Si, interstitial Sc, charge +1, spin 1, about C3v symmetry, nucleus: Si with 4 Si at 2.34 to 2.45 Å and 1 Sc at 2.82 Å, 2.82 Å from the atom with the most spin, mean of 3 alike | PBEsol on HSE06 geometries (remark: the ground state is unsure; the isotropic part lacks core polarization) | Fermi-contact hyperfine coupling a for silicon-29: -1.32 MHz | anisotropic ²⁹Si hyperfine constant b (A∥ = a + 2b): -3.71 MHz